Q: What does HSE06 on r²SCAN geometries give for a Zn atom (bonded to 5 O; 3.23 Å from the defect) at interstitial H (charge -1; as a hydroxyl; nearest metals Zn at 2.3 Å, Zn at 2.4 Å, Zn at 2.6 Å, Ga at 2.6 Å and Zn at 2.6 Å) in amorphous Ga-Zn oxide (Ga:Zn = 1:5) (remark: such values missed their lab check; a learned potential made the glass; metals trap two of the electrons, and in HSE06 such forms are almost never as stable as charge +1; includes a lasting rearrangement of the glass)?
A: The ⁶⁷Zn quadrupole coupling constant (C_Q) is -10.2 MHz.